- HfTaN (space group P4/nmm, No. 129): DFT-PBEsol volume 14 Å³/atom
- TiVNi2Si4 (space group I4/mmm, No. 139): MACE-MPA-0 (machine-learned potential) volume 12 Å³/atom
- Au4Cu2LiZn2 (space group C2/m, No. 12): r2SCAN+SOC volume 15 Å³/atom
- ZrCuAl (space group P-62m, No. 189): r2SCAN+D3(BJ)-ATM volume 16 Å³/atom